{"formula": "slab model of the orthorhombic Pbcn ZrO2 (111) surface (free-standing, 5 cation layers)", "case": "indexing cell 5.0 Å × 5.6 Å × 5.2 Å, O-to-NH substitution density of 2 per 48 Å² per side", "xc": "one-shot HSE06 on r²SCAN+rVV10 orbitals and geometries", "remark": "not checked against measurements", "energy of the parent bulk crystal relative to the bulk monoclinic (P21/c) phase [meV per cation]": 108.6}
{"formula": "free-standing Hf0.5Zr0.5O2 slab (parent phase: polar orthorhombic Pca21, orientation: (111), cation layers: 5)", "case": "polar c axis, alternating Hf/Zr planes, 2 × (O → 2 F) per 45 Å² surface cell on each side", "xc": "r²SCAN+rVV10", "remark": "not checked against measurements", "energy of the parent bulk crystal relative to the bulk monoclinic (P21/c) phase [meV per cation]": 38.7, "vacuum level difference between the polar faces (positive minus negative) [eV]": -3.16, "ionization potential change ΔI compared with the bare slab (bulk valence band top to vacuum level, both faces averaged) [eV]": 0.85}
{"formula": "a free-standing (101) film of 8 cation layers cut from polar orthorhombic (Pca21) HfO2", "case": "polar axis c, with 1 × (O replaced by 2 Cl) on each face per 36 Å² cell, faces named by its polarization as cut", "xc": "r²SCAN on r²SCAN+rVV10 geometries", "remark": "not checked against measurements", "energy of the parent bulk crystal relative to the bulk monoclinic (P21/c) phase [meV per cation]": 61.7}